Calculated properties

When triclinic NaInAs (P-1) is calculated with DFT (PBEsol), the calculated electronic band gap is 0.00 eV.
We ran DFT (r2SCAN) on cubic MnCu2Ga (Fm-3m) (starting from the Fm-3m structure) and found that its a is 5.916 Å, its ρ_calc is 8.075 g/cm³, its mean nearest-neighbour distance is 2.562 Å and its shortest interatomic distance involving Cu is 2.562 Å.
When triclinic ordered Mg0.5Cd0.5GeAs2 (P1) is calculated with DFT (r2SCAN), the mean atomic volume is 24.9 Å3/atom.
When hexagonal tungsten carbide (P63/mmc) is calculated with mBEEF, the average DOS within approximately ±0.2 eV of the Fermi level is 0.519 states/eV per atom.
We ran hybrid DFT (HSE06) on orthorhombic ordered LaZn3Si0.5Ge0.5 (Amm2) and found that its average DOS within approximately ±0.2 eV of the Fermi level is 0.193 states/eV per atom.
We ran DFT (PBEsol) on Ni3Ag5 (Cmmm) (spins alternating (100) planes) and found that its average DOS within approximately ±0.4 eV of the Fermi level is 1.244 states/eV per atom, its highest spin moment of any atom is 0.239 Bohr magnetons and its energy with respect to the ferromagnetically initialized state is -0.85 meV per Ni atom.
When hexagonal aluminum antimonide (P63/mmc) is calculated with DFT (r2SCAN), the E_f is 0.02 eV per atom. Experimentally, AlSb (F-43m) has a formation enthalpy of -50.2 kJ/mol.
When tetragonal ordered Ge0.5Sn0.5Te (P4/mmm) is calculated with PET-OMat-S (machine-learned potential), the modulus of rigidity (Hill average) is 23.68 GPa, the E_Hill is 59.85 GPa, the elastic stiffness c11 is 72.27 GPa, the elastic stiffness c12 is 48.32 GPa, the elastic stiffness c13 is 5.71 GPa and the elastic stiffness c33 is 116.0 GPa.